{"compound": "Sc2PdAg", "space_group": "P4/mmm", "system": "(102) surface", "method": "r2SCAN", "surface energy [J/m2]": 1.22}
{"compound": "cubic HgCd3Se4", "space_group": "P-43m", "system": "(210) surface plane", "method": "r²SCAN+rVV10", "surface energy [J/m2]": 0.47}
{"compound": "YPt2Sn", "space_group": "P63/mmc", "system": "(20-23) surface", "method": "r2SCAN", "surface energy [J/m2]": 1.36}
{"compound": "tetragonal Rb2ZnGeTe4", "space_group": "I-42m", "system": "(201) surface plane", "method": "r2SCAN", "surface energy [J/m2]": 0.26}
{"compound": "orthorhombic Sr2Au3Ge5", "space_group": "Ibam", "system": "(021) surface plane", "method": "r2SCAN", "surface energy [J/m2]": 0.69}
{"compound": "ZrRh2Cu", "space_group": "P4/mmm", "system": "(100) surface", "method": "r2SCAN", "surface energy [J/m2]": 2.17}
{"compound": "tetragonal Ta2N", "space_group": "P42/mnm", "system": "(310) surface plane", "method": "r2SCAN", "surface energy [J/m2]": 2.59}
{"compound": "β-Ag2CO3", "system": "(0001) surface plane", "method": "r2SCAN", "remark": "perhaps lowered by a distortion", "surface energy [J/m2]": 0.35}